DFT results

the reaction of HF and CH3OH with F3Si-OSiF3 by CCSD(T) at the basis limit → activation energy barrier -0.118 eV, E(products) − E(reactants) -0.150 eV
F₂(HO)Si-OCOF (CO₂ elimination) by CCSD(T) at the basis limit → activation energy barrier 0.859 eV, E(products) − E(reactants) -1.075 eV
reaction of HF with the H₂Si unit of an H-terminated Si₃O₃ ring by MP2 (PySCF) → activation energy barrier 0.771 eV
CH2CHF leaving F3Si-CH2CHF2 by ωB97M-V (PySCF, basis: jun-cc-pV(Q+d)Z) → activation energy barrier 1.279 eV
attack on F(H₃SiO)₂Si–OSiH₃ by two HF molecules by ωB97M-V (Psi4) → activation energy barrier 0.047 eV